Calculations on matlockite-type BaClF (100) (slab thickness = 10.9 Å) with PBEsol yield an electron affinity of 1.09 eV.
With CAM-B3LYP, we obtain for BaPbCl4 (space group P4/mmm) a calculated widest gap near the Fermi level of 6.977 eV and a calculated gap between filled and empty levels of 6.977 eV.